Computed values

crystal  symmetry  theory  result
strontium gallium oxide SrGa₄O₇  C2/c, no. 15  r²SCANh  high-frequency relative permittivity 2.99; min ω_opt(Γ) 76 cm-1; maximum zone-center phonon frequency with LO-TO splitting 870 cm-1
ilmenite-type zinc metagermanate  -  r2SCAN  high-frequency relative permittivity 4.01; min ω_opt(Γ) 132 cm-1; maximum zone-center phonon frequency with LO-TO splitting 709 cm-1; average frequency ω_avg of the polar lattice vibrations 232 cm-1
C-type neodymium sesquioxide  -  r²SCANh  high-frequency relative permittivity 3.79; min ω_opt(Γ) 79 cm-1; maximum zone-center phonon frequency with LO-TO splitting 576 cm-1
Sr₂SiS₄  P2₁/m, no. 11  HSE06  high-frequency relative permittivity 4.25; min ω_opt(Γ) -42 cm-1; maximum zone-center phonon frequency with LO-TO splitting 583 cm-1